Calculated properties

Formula; System; Functional; Remark; Initial-state In 1s binding-energy shift (relative to its element's mean in the defect-free film) [eV]; Initial-state In 1s binding-energy shift (relative to the same atom without the defect) [eV]
amorphous InGaZnO4 (cooled at 270 K/ps); "In atom (bonded to 5 O and 1 H; to 5 O without the defect; 1.80 Å from the defect) at interstitial H (charge -1; as H on metal; nearest metals Zn at 1.7 Å, In at 1.8 Å, Zn at 2.9 Å, Ga at 3.2 Å and In at 3.4 Å)"; r2SCAN; "not checked against measurements; a learned potential made the glass; usually not the lowest form at this charge; includes a lasting rearrangement of the glass; without the cell's charged background, about 0.2 eV higher per unit of positive charge; with the core hole its sign may differ"; 0.35; 0.32